{"formula": "SrAu4CuGa2", "sg": "R-3m", "xc": "r²SCAN", "formation energy from the elements [eV/atom]": -0.36}
{"formula": "Ti3CoIr2Rh3Al3", "sg": "Imm2, No. 44", "xc": "MACE-MPA-0 (machine-learned potential)", "remark": "doubtful: it relaxed to a cell whose proportions differ from the given one's by over 8%", "formation energy from the elements [eV/atom]": -0.92}
{"formula": "Sr4Pd2LiCuAs4", "sg": "Imm2, No. 44", "xc": "BEEF-vdW", "remark": "doubtful: it includes the strain energy of another functional's geometry", "formation energy from the elements [eV/atom]": -0.93}
{"formula": "Ca4Co4B3C", "sg": "I4mm", "xc": "SevenNet-0 (machine-learned potential)", "formation energy from the elements [eV/atom]": -0.29}
{"formula": "Cs2GeBr6", "sg": "Fm-3m, No. 225", "xc": "GGA-PBEsol", "formation energy from the elements [eV/atom]": -1.30}
{"formula": "Li2TlI2Cl", "sg": "I-42m, No. 121", "xc": "HSE", "formation energy from the elements [eV/atom]": -1.32}
{"formula": "AuAg4In", "sg": "P3m1, No. 156", "xc": "GGA-PBEsol", "formation energy from the elements [eV/atom]": 0.01}
{"formula": "MgH2OCl2", "sg": "Pnma", "xc": "r²SCAN", "formation energy from the elements [eV/atom]": -1.65, "measured": "formation enthalpy -231.15 kcal/mol"}
{"formula": "Ca2PtAu", "sg": "P4/mmm, No. 123", "xc": "r²SCAN", "formation energy from the elements [eV/atom]": -0.89}
{"formula": "Cr8Ru5", "sg": "R-3m", "xc": "SevenNet-l3i5 (machine-learned potential)", "formation energy from the elements [eV/atom]": 0.03}
{"formula": "In2Ga4Te5Se", "sg": "Cm", "case": "sheet, 1 layer", "xc": "LDA", "remark": "doubtful: it includes the strain energy of another functional's geometry", "formation energy from the elements [eV/atom]": -0.27}
{"formula": "Hf2Nb2CN2", "sg": "Imm2", "xc": "vdW-DF3-opt1", "remark": "doubtful: it includes the strain energy of another functional's geometry", "formation energy from the elements [eV/atom]": -1.25}